First-principles data

The etch step *MoF2 + *F → MoF3(g) (the Mo is an adatom, and takes F from the terrace) on Mo(110) with 0.9×10¹⁴ cm⁻² F adsorbed on the terrace (1.12 nm² slab cell) was studied in rev-vdW-DF2//r2SCAN+rVV10 (remark: not checked against measurements; the open-shell product is less sure), where its overall barrier including desorption (largest rise from any state to a later one) equals 4.72 eV.